polar orthorhombic (Pca21) Hf0.5Zr0.5O2 with Sc on 6.25% of the cation sites and compensating vacancies on 1.56% of the O sites, (001) film at 0% biaxial strain, one quasi-random Hf15Zr15Sc2O63 cell, uniform polarization reversal through the tetragonal structure
functional: r2SCAN+rVV10
mean anion shift relative to the cation sublattice: 0.543 Å
anion effective charge Z_eff averaged over its displacement: -1.96 e

polar orthorhombic (Pca21) ZrO2 with Al on 6.25% of the cation sites and compensating vacancies on 1.56% of the O sites, (001) film at -3% biaxial strain, one quasi-random Zr30Al2O63 cell, uniform polarization reversal with oxygen crossing the cation planes, through Pbcm
functional: r2SCAN+rVV10
mean anion shift relative to the cation sublattice: 0.690 Å
anion effective charge Z_eff averaged over its displacement: -1.95 e

Pca21 Sr:ZrO2 (6.25% Sr on the cation sublattice, 3.12% compensating V_O on the O sublattice, dopants filling adjacent (001) cation planes in sequence), stress-free, Zr30Sr2O62 cell, uniform polarization reversal with the polar and spacer layers swapping roles
functional: r2SCAN+rVV10
mean anion shift relative to the cation sublattice: 0.504 Å
anion effective charge Z_eff averaged over its displacement: -1.97 e

Hf0.5Zr0.5O2 (Pca2₁) doped with Ti at 6.25% of the cation sublattice, (111) film at 0% biaxial strain, one quasi-random Hf15Zr15Ti2O64 cell, uniform polarization reversal with the polar and spacer layers swapping roles
functional: r2SCAN+rVV10
mean anion shift relative to the cation sublattice: 0.565 Å
anion effective charge Z_eff averaged over its displacement: -1.96 e

polar orthorhombic (Pca21) Hf0.5Zr0.5O2 with Zn on 6.25% of the cation sites and compensating vacancies on 3.12% of the O sites, stress-free, one quasi-random Hf15Zr15Zn2O62 cell, uniform polarization reversal with the polar and spacer layers swapping roles
functional: r2SCAN+rVV10
mean anion shift relative to the cation sublattice: 0.492 Å
anion effective charge Z_eff averaged over its displacement: -1.97 e

polar orthorhombic (Pca21) Hf0.5Zr0.5O2 with Ca on 3.12% of the cation sites and compensating vacancies on 1.56% of the O sites, (111) film at +1% biaxial strain, one quasi-random Zr16Hf15CaO63 cell, uniform polarization reversal with the polar and spacer layers swapping roles
functional: r2SCAN+rVV10
mean anion shift relative to the cation sublattice: 0.525 Å
anion effective charge Z_eff averaged over its displacement: -1.96 e

polar orthorhombic (Pca21) ZrO2 with Y on 6.25% of the cation sites and compensating vacancies on 1.56% of the O sites, (001) film at -1% biaxial strain, one quasi-random Zr30Y2O63 cell, uniform polarization reversal with oxygen crossing the cation planes, through Pbcm
functional: r2SCAN+rVV10
mean anion shift relative to the cation sublattice: 0.714 Å
anion effective charge Z_eff averaged over its displacement: -1.98 e

Al,F-codoped polar orthorhombic HfO2 (Pca2₁) with Al on 3.12% of cation sites and F on 1.56% of anion sites, stress-free, one quasi-random Hf31AlO63F cell, uniform polarization reversal with the polar and spacer layers swapping roles
functional: r2SCAN+rVV10
mean anion shift relative to the cation sublattice: 0.538 Å
anion effective charge Z_eff averaged over its displacement: -1.93 e

polar orthorhombic (Pca21) Hf0.5Zr0.5O2 with Ca on 3.12% of the cation sites and compensating vacancies on 1.56% of the O sites, stress-free, one quasi-random Zr16Hf15CaO63 cell, uniform polarization reversal with the polar and spacer layers swapping roles
functional: r2SCAN+rVV10
mean anion shift relative to the cation sublattice: 0.538 Å
anion effective charge Z_eff averaged over its displacement: -1.96 e

polar orthorhombic (Pca21) ZrO2 with Ce on 6.25% of the cation sites, stress-free, one quasi-random Zr30Ce2O64 cell, uniform polarization reversal through the tetragonal structure
functional: r2SCAN+rVV10
mean anion shift relative to the cation sublattice: 0.557 Å
anion effective charge Z_eff averaged over its displacement: -1.96 e

polar orthorhombic (Pca21) Hf0.5Zr0.5O2 with Ce on 6.25% of the cation sites, (111) film at 0% biaxial strain, one quasi-random Hf15Zr15Ce2O64 cell, uniform polarization reversal through the tetragonal structure
functional: r2SCAN+rVV10
mean anion shift relative to the cation sublattice: 0.560 Å
anion effective charge Z_eff averaged over its displacement: -1.95 e

polar orthorhombic (Pca21) ZrO2 with Y on 6.25% of the cation sites and Ta on 6.25% of the cation sites, (001) film at -2% biaxial strain, one quasi-random Zr28Y2Ta2O64 cell, uniform polarization reversal through the tetragonal structure
functional: r2SCAN+rVV10
mean anion shift relative to the cation sublattice: 0.602 Å
anion effective charge Z_eff averaged over its displacement: -2.05 e

polar orthorhombic (Pca21) Hf0.5Zr0.5O2 with Mg on 3.12% of the cation sites and compensating vacancies on 1.56% of the O sites, (001) film at -2% biaxial strain, one quasi-random Zr16Hf15MgO63 cell, uniform polarization reversal through the tetragonal structure
functional: r2SCAN+rVV10
mean anion shift relative to the cation sublattice: 0.565 Å
anion effective charge Z_eff averaged over its displacement: -2.03 e

wurtzite Al0.83Sc0.17N with In on 4.17% of the cation sites, stress-free, one quasi-random Al38Sc8In2N48 cell, uniform polarization reversal through the layered hexagonal structure
functional: r2SCAN+rVV10
mean anion shift relative to the cation sublattice: 1.154 Å
anion effective charge Z_eff averaged over its displacement: -2.98 e

polar orthorhombic (Pca21) ZrO2 with Ni on 6.25% of the cation sites and compensating vacancies on 3.12% of the O sites, stress-free, one quasi-random Zr30Ni2O62 cell, uniform polarization reversal with oxygen crossing the cation planes, through Pbcm
functional: r2SCAN+rVV10
mean anion shift relative to the cation sublattice: 0.771 Å
anion effective charge Z_eff averaged over its displacement: -1.99 e

wurtzite Al0.67Sc0.33N with Lu on 12.5% of the cation sites, stress-free, one quasi-random Al26Sc16Lu6N48 cell, uniform polarization reversal through the layered hexagonal structure
functional: r2SCAN+rVV10
mean anion shift relative to the cation sublattice: 0.930 Å
anion effective charge Z_eff averaged over its displacement: -3.07 e